optB88-vdW//rev-vdW-DF2 run on the reaction Ru(EtCp)(dmpd)* → Ru(cyclo[C(CHCH3)CHCHCHCH])(dmpd)* + H* on Ru(10-11), dmpd: 2,4-dimethylpentadienyl (remark: the same calculation in rev-vdW-DF2 missed its lab check) finished: activation barrier from the adsorbed reactant = 0.50 eV, energy of the transition state relative to the gas-phase reactant = -1.25 eV
r²SCAN+rVV10//rev-vdW-DF2 run on the reaction AlClF2* → AlClF* + F* on Al/Co-terminated CoAl(110) (remark: the same calculation in rev-vdW-DF2 missed its lab check; the slab's lower magnetic state isn't used) finished: activation barrier from the adsorbed reactant = 0.75 eV, energy of the transition state relative to the gas-phase reactant = -1.52 eV
rev-vdW-DF2 run on decomposition of surface-bound CH3CO to surface-bound CH2CO and hydrogen adatom on W(110) (remark: this method missed its lab check) finished: activation barrier from the adsorbed reactant = 0.40 eV
r²SCAN+rVV10//rev-vdW-DF2 run on decomposition of surface-bound CH3CH2CH2CH2 to surface-bound CH3CH2CH2CH and hydrogen adatom on Ni(111) (remark: the same calculation in rev-vdW-DF2 missed its lab check) finished: activation barrier from the adsorbed reactant = 0.51 eV
optB88-vdW//rev-vdW-DF2 run on *N2H4 → *NH2NH + *H on NH*-precovered Ir(111), 7.8 NH* nm⁻², 1.03 nm² of surface per periodic cell (remark: the same calculation in rev-vdW-DF2 missed its lab check on clean surfaces' barriers; the layer rearranges into a higher form than its reference, and a lower one may exist) finished: activation barrier from the adsorbed reactant = 0.92 eV, reverse activation barrier from the separately adsorbed products = 0.89 eV
rev-vdW-DF2 run on oxygen atom transfer from the adsorbed CH(O)CHCHCHCH ring to the Mo(111) surface to leave adsorbed Cp (remark: this method missed its lab check) finished: activation barrier from the adsorbed reactant = 0.27 eV
r²SCAN+rVV10//rev-vdW-DF2 run on reaction step Ta(NH3)Br5(ad) → Ta(HBr)(NH2)Br4(ad) over ε-TaN(10-11) with nitrogen termination (remark: the same calculation in rev-vdW-DF2 missed its lab check; the path may rise further; only an estimate, as no saddle converged; the top lies below the separated reactants or products) finished: activation barrier from the adsorbed reactant = 0.15 eV
RPBE//rev-vdW-DF2 run on reaction Al(C2H5)2(Cp)* → Al(C2H5)2* + (Cp)* on Al-terminated RuAl(100) finished: activation barrier from the adsorbed reactant = 0.37 eV, energy of the transition state relative to the gas-phase reactant = 0.16 eV